PBE+D3(BJ) predicts that 2H-WSe2 (-4.5% isotropic strain within the (0001) plane) has a strain component in the direction normal to (0001) of 1.848 %.

r2SCAN meta-GGA gives InAl2As3 (P3m1) (-2% isotropic strain within the (0001) plane) a strain component in the direction normal to (0001) of 1.056 %.